{"formula": "TiN(111) covered by a complete O layer continuing the N sublattice, with H on one third of the O atoms", "case": "tetrakis(dimethylamido)hafnium adsorbed on a full inhibitor layer of 3-hexyne (bound by hexyne + H* → C6H11*; 3.1 per nm²), less one molecule per cell,, surface cell area 1.62 nm²", "xc": "rev-vdW-DF2//r2SCAN+rVV10", "remark": "not checked against measurements", "adsorption energy of the intact molecule, negative when bound [eV]": -0.54}